| compound | space group | case | functional | remark | net magnetization [Bohr magnetons per atom] |
|---|---|---|---|---|---|
| goethite (HFeO2) | - | biaxial ε∥ = +2%, (010) plane | PBEsol+U | - | 0.00 |
| GaVCGe | No. 156 | at p = 4.5 GPa | DFT-PBEsol | doubtful | 0.04 |
| CuFeI4 | No. 8 | - | r2SCAN+rVV10 | - | 0.81 |
| VSnSe3S | - | two-dimensional (2D) nanosheet, biaxially strained in plane by +0.8% | DFT-PBEsol | - | 0.09 |